First-principles data

With PBEsol, we obtain for a neutral Au vacancy in Mg4AuCu in I422 (48-atom cell) a density of states within about 0.4 eV of the Fermi level of 0.374 states/eV per atom.
With r²SCAN+SOC, we obtain for a (100)-oriented tetragonal barium thioaluminate surface in P4/nbm (t_film = 11.5 Å) an ionization potential of 6.4 eV.
With r²SCAN+SOC, we obtain for Zr substituting for V in VCo3 in Pm-3m (1 in 8) a substitution energy of 0.4 eV.
With r2SCAN, we obtain for Hf_W in scheelite strontium tungstate in I41/a (25% Hf-doped) (remark: doubtful: the cells may differ in a second way, such as a distortion that only some of them made, so their differences needn't come from the stated change) a largest spin moment on one atom of 0.760 μB.
Calculations on tetragonal Hf2RuTa in P4/mmm with PET-MAD-S 1.6 (machine-learned potential) yield an elastic constant C44 of 97.06 GPa, a Poisson's ratio (Hill average) of 0.280, a longitudinal speed of sound in a polycrystal of 4.173 km/s, a transverse speed of sound in a polycrystal of 2.306 km/s and an elastic Debye temperature of 289.7 K.
Calculations on tetragonal CdSTe2Zn2 in I-4m2 with rMS-RPBEl yield a calculated smallest direct gap of 1.020 eV.
Calculations on Ba2Pb2TaNb3O12 in I4mm with r2SCAN yield a formation energy of -2.7 eV per atom.
Calculations on a (010)-oriented orthorhombic Ag2AsS3 surface in Imm2 (t_film = 22.8 Å) with r²SCAN+D3(BJ)-ATM yield a work function of 5.6 eV.
With HISS, we obtain for a (100)-oriented tetragonal La2PdRh2 surface in P4/mbm (t_film = 11.0 Å) (remark: doubtful: it includes the strain energy of another functional's geometry) a surface energy of 1.0 J/m².
With HISS, we obtain for a (0001) film of RuV2 (approximately 13 Å thick, {111} in cubic notation, with tantalum replacing the outermost vanadium) a calculated band gap of 0.0 eV.
With PET-OMat-S (machine-learned potential), we obtain for V_Zn× in cubic Cu7Zn in Fm-3m (32-atom host supercell, Cu-rich regime) a formation energy of 1.1 eV.
Calculations on the (11-20) surface of Ni2CuAl5 in R3m (6.9 Å film) with OFR2 yield a density of states within about 0.2 eV of the Fermi level of 0.560 states/eV per atom.
Calculations on orthorhombic GdO3Ti with PBEsol+DMFT yield a largest lasting moment of a d shell in the paramagnet of 0.665 μB, a largest instantaneous moment of a d shell of 1.349 μB and a mass enhancement of the quasiparticles of 2.727.
Calculations on a neutral O interstitial in YCuF6 in R-3 (32-atom cell) with DD-PBE0 (remark: doubtful) yield a calculated widest gap near the Fermi level of 4.215 eV.
With HSE06, we obtain for a (110)-oriented tetragonal AgCu4 surface in P4/mmm (t_film = 7.6 Å) a calculated band gap of 0.0 eV.
Calculations on orthorhombic Al2AsIn2PSb2 in Amm2 with WC yield a volume of 28 Å³ per atom.
Calculations on a (100)-oriented orthorhombic Ca2In3 surface in Fdd2 (t_film = 5.4 Å) with MS-PBEl yield a density of states within about 0.2 eV of the Fermi level of 0.594 states/eV per atom.
Calculations on orthorhombic C2F3La3O9Si in Amm2 with r2SCAN (remark: doubtful) yield a hole mass (harmonic mean over directions) of 2.826 m_e.
With r2SCAN, we obtain for Ta_Ca (11-fold site) in monoclinic AuCa2Ge2 in C2/m (sublattice concentration 1/12) a density of states within about 0.4 eV of the Fermi level of 0.273 states/eV per atom.
With r2SCAN, we obtain for Te_Cd× in hexagonal cadmium telluride (36-atom host supercell, Te-rich regime) a formation energy of 1.5 eV.
With HSE06, we obtain for orthorhombic GePt3Si2Ti3 in Imm2 a calculated widest gap near the Fermi level of 1.669 eV and a calculated gap between filled and empty levels of 1.669 eV.
Calculations on a (111)-oriented cubic Cl6Cs2Th surface in Fm-3m (t_film = 12.3 Å) with HSEsol yield a calculated smallest direct gap of 6.572 eV.
Calculations on a (100)-oriented triclinic copper niobate surface in P-1 (t_film = 14.6 Å) with PBEsol (remark: not the ground state) yield a largest spin moment on one atom of 0.601 μB.
Calculations on a (010)-oriented monoclinic BiSbSn2Te5 surface in Cm (t_film = 6.2 Å) with PBEsol yield a surface energy of 0.2 J/m².
With N12-SX, we obtain for monoclinic Al3As6In4Sb in Cm a calculated widest gap near the Fermi level of 0.936 eV and a calculated gap between filled and empty levels of 0.936 eV.
With WC, we obtain for Sn_Nb (6-fold site) in hexagonal perovskite Ba5Nb4O15 (sublattice concentration 1/4) a net spin moment of the cell of 0.937 μB and a largest spin moment on one atom of 0.172 μB.
With r2SCAN, we obtain for a (100)-oriented tetragonal CoIrSi2Sr surface in I-4m2 (t_film = 6.0 Å) a surface energy of 1.6 J/m².
Calculations on a (100)-oriented monoclinic Ni3Pt4W2 surface in C2/m (t_film = 8.1 Å) with HSE06 yield a work function of 4.2 eV.
Calculations on Bi substituting for La in a sheet of LaFI2 (1 in 9) with HSEsol yield a calculated widest gap near the Fermi level of 3.776 eV and a calculated gap between filled and empty levels of 3.776 eV.
With PET-OMat-S (machine-learned potential), we obtain for hexagonal AgAl2PtTi2 in P-6m2 a bulk modulus of 129 GPa.
Calculations on a (101)-oriented tetragonal AgSr5Zn4 surface in P4/mmm (t_film = 3.7 Å) with PBEsol yield a density of states within about 0.2 eV of the Fermi level of 1.018 states/eV per atom.
Calculations on monoclinic MnS3Se3Ti2 in Cm with r²SCAN+rVV10 yield a mean distance from Se to its 3 nearest neighbours of 2.527 Å and a mean distance from S to its 3 nearest neighbours of 2.397 Å.